DFT results

According to DFT (PBEsol), a (010)-oriented surface of CuSbSe (Pnma) (6.1 Å film) has an electron affinity χ of 4.41 eV.

At the HSE06 hybrid DFT level, the (100) surface of PbSn4SeTe4 (I4/mmm) (8.8 Å film) shows a calculated VBM–CBM gap of 0.86 eV.

According to rev-vdW-DF2, a freestanding sheet of TlCdF2Br (P4mm) (1 layer) (remark: doubtful) has an electron affinity χ of 2.16 eV.

At the r2SCAN meta-GGA level, a (100)-oriented surface of MgHg4SeTe4 (Imm2) (6.8 Å film) shows an average nearest-neighbor distance ⟨d_NN⟩ of 2.731 Å, a vertical distance between the film's topmost and bottommost nuclei of 5.014 Å and a min. internuclear distance of 2.553 Å.

At the HSEsol level, a (11-20)-oriented surface of CoPdNi4 (P3m1) (5.1 Å film) (remark: doubtful: the run may have ended in a false, metastable or unconverged electronic or spin state) shows a work function Φ of 4.34 eV.

According to MACE-MPA-0 (machine-learned potential), Ni7PdCu2Ag2 (P1) has a formation enthalpy of 0.15 eV per atom.

According to DFT-LDA, a (100)-oriented surface of Pd2Te2SeS (P2_1) (6.1 Å film) (remark: doubtful: it includes the strain energy of another functional's geometry) has a surface energy of 0.40 J/m^2.

According to r2SCAN meta-GGA, Cr substituting for Fe (12-fold site) in Fe6Ga2N (P4/mmm) (1 in 24) (remark: doubtful) has a cell length a of 3.772 Å, a c lattice constant of 7.404 Å, an average of the 12 shortest interatomic distances from the doping site of 2.623 Å and a ΔV_atom/V_atom of 0.278 %.